a search for hops corrected in HSE06 (with a learned potential, which alone relaxed some or all structures) predicts that MgSr2Cl6 (#147) (ion: Mg, by: vacancy, directions: 1) has a HSE06 migration energy for vacancy-mediated Mg diffusion along the most favorable pathway of 0.62 eV.